crystal, symmetry, theory, formation energy from the elements [eV atom⁻¹], experiment
LiTaS3, C2/m, r2SCAN, -1.21, -
Ba3Ca2Mg2Au4, P-3m1, r2SCAN, -0.58, -
Ca2Ir3AlSi4, P-4m2, r2SCAN, -0.80, -
CaGdPt2, P4/mmm, r2SCAN, -1.10, -
Rb4CaCl6, R-3c, r2SCAN+rVV10, -2.46, -
YZrGa4, I-4m2, r2SCAN, -0.64, -
Mn3Si, Pmmn, r2SCAN, -0.23, Mn3Si (Fm-3m): formation enthalpy = -103 kJ/mol (298 K)
FeCoIr, I4mm, r2SCAN, -0.11, -
Cs2TlPCl6, Fm-3m, r2SCAN+rVV10, -1.49, -
Ba3CrN4, Pnma, r2SCAN, -1.01, -
La2RhIrAs2O2, P-4m2, r2SCAN, -2.11, -
Ti3CuGa2, P4/mmm, r2SCAN, -0.39, -
TlAlSe2, C2/c, r2SCAN+rVV10, -0.88, -
CuZrF6·4H2O, P2_1/c, r2SCAN+rVV10, -1.96, -
Y2RuAg2, I4/mmm, r2SCAN, -0.35, -
Ca4RhP, P4/mmm, r2SCAN, -0.67, -
WMn2Ni9, P4/mmm, r2SCAN, -0.14, -
Sc4Rh2Pt3, C2/m, r2SCAN, -1.09, -
Li2CrZrS4, P2/m, r2SCAN, -1.50, -
Zr3Ni8Ga, R3m, r2SCAN, -0.43, -
Li2LaLuPd2Sn2, P-4m2, r2SCAN, -0.79, -
Ni6ZnAl, P4/mmm, r2SCAN, -0.26, -
Rb2SBr6, Fm-3m, r2SCAN+rVV10, -0.94, -
La3YbCu2O8, P4mm, r2SCAN, -2.80, -
FeIn2AlO6, R3, r2SCAN+U, -2.19, -
Pr2MoTe4O14, P-1, r2SCAN, -1.99, -
TlInW2O8, C2/c, r2SCAN, -2.08, -
Li2Te2O5, P2_1/c, r2SCAN+rVV10, -1.58, -
LaMn2B6, Immm, r2SCAN, -0.52, -
Sr3LaAl8, P3m1, r2SCAN, -0.32, -
CsTl2MnBr8, P2/m, r2SCAN+U+rVV10, -0.94, -
U3Si2, P4/mbm, r2SCAN, -0.27, formation enthalpy = -0.353 eV/atom (298 K)